Simulation summary

| compound | method | remark | activation energy E<sub>a</sub> (reference: reactants adsorbed separately) [eV] |
|---|---|---|---|
| the reaction HCOOH* + Cl* → HCOO* + HCl* on Ru(0001) | r2SCAN+rVV10//rev-vdW-DF2 | the same calculation in rev-vdW-DF2 missed its lab check; the top lies below the separated reactants or products | 0.93 |
| the reaction MoOCl4* + Zn* → MoOCl3* + ZnCl* on Mo(110) | optB88-vdW//rev-vdW-DF2 | the same calculation in rev-vdW-DF2 missed its lab check; only an estimate, as no saddle converged | 0.08 |